Task: estimate the optB88-vdW result for a neutral Al-on-Ge antisite in LaAlGe [P63/mmc] (48-atom cell) (remark: doubtful).
Answer: electronic DOS in a window of about ±0.4 eV centered on the Fermi energy 0.269 states/eV per atom

Q: What does HSE03 give for C4 Ta1 Ti4 [No. 87]?
A: The electronic DOS in a window of about ±0.4 eV centered on the Fermi energy is 0.307 states/eV per atom.

Q: What does OFR2 give for Ag2 Au1 In1 [No. 123]?
A: The electronic DOS in a window of about ±0.4 eV centered on the Fermi energy is 0.322 states/eV per atom.

Task: estimate the AM05 result for Al1 Pd4 Zn1 Zr2 [No. 164].
Answer: electronic DOS in a window of about ±0.4 eV centered on the Fermi energy 0.588 states/eV per atom

Q: What does r2SCAN+rVV10 give for a neutral P-on-Se antisite (site 3 of 3) in La8P3Se5 [R-3m] (32-atom cell)?
A: The electronic DOS in a window of about ±0.4 eV centered on the Fermi energy is 0.405 states/eV per atom.

Task: estimate the rMS-RPBEl result for lead at the vanadium position (Pb_V) (site 2 of 2) in Mo1 S8 Ti1 V2 [No. 25] (1-in-4 replacement).
Answer: electronic DOS in a window of about ±0.4 eV centered on the Fermi energy 0.438 states/eV per atom, spin polarization ratio near the Fermi energy 28.80 %, total spin moment m_s of the cell 3.059 μ_B and maximum site-projected spin moment 1.084 μ_B

Q: What does LDA give for lead at the gallium position (Pb_Ga) (site 2 of 2) in Ga2 Ge1 In2 Te5 [No. 8] (1-in-6 replacement)?
A: The electronic DOS in a window of about ±0.4 eV centered on the Fermi energy is 0.341 states/eV per atom.

Q: What does r2SCAN+D3(BJ) give for a neutral selenium vacancy defect (Vac_Se) in Nb1 S4 Se2 Sn2 [No. 12] (27-site supercell)?
A: The electronic DOS in a window of about ±0.4 eV centered on the Fermi energy is 0.283 states/eV per atom.

Task: estimate the r2SCAN result for a neutral iron vacancy defect (Vac_Fe) in Fe4 Ge2 Hf1 [No. 136] (28-site supercell).
Answer: electronic DOS in a window of about ±0.4 eV centered on the Fermi energy 0.593 states/eV per atom, spin polarization ratio near the Fermi energy -27.17 %, total spin moment m_s of the cell 36.88 μ_B and maximum site-projected spin moment 2.850 μ_B

Q: What does PBEsol give for As1 Ti3 [No. 82]?
A: The electronic DOS in a window of about ±0.4 eV centered on the Fermi energy is 0.904 states/eV per atom.

Task: estimate the PBEsol result for In1 Sc7 [No. 225].
Answer: electronic DOS in a window of about ±0.4 eV centered on the Fermi energy 1.563 states/eV per atom

Task: estimate the HSE06 result for nickel at the tantalum position (Ni_Ta) in tantalum diboride [No. 164] (1-in-18 replacement).
Answer: electronic DOS in a window of about ±0.4 eV centered on the Fermi energy 0.228 states/eV per atom

Q: What does rev-vdW-DF2 give for ruthenium at the silicon position (Ru_Si) in nickel disilicide [No. 225] (1-in-16 replacement)?
A: The electronic DOS in a window of about ±0.4 eV centered on the Fermi energy is 0.374 states/eV per atom.

Q: What does LDA give for tantalum at the tin position (Ta_Sn) in Ir1 Sn1 [No. 164] (1-in-18 replacement)?
A: The electronic DOS in a window of about ±0.4 eV centered on the Fermi energy is 0.425 states/eV per atom.

Task: estimate the optB86b-vdW result for B1 Sn3 Zr5 [No. 193].
Answer: electronic DOS in a window of about ±0.4 eV centered on the Fermi energy 0.624 states/eV per atom

Task: estimate the mTASK result for Ag2 Se4 Te1 [No. 55].
Answer: electronic DOS in a window of about ±0.4 eV centered on the Fermi energy 0.382 states/eV per atom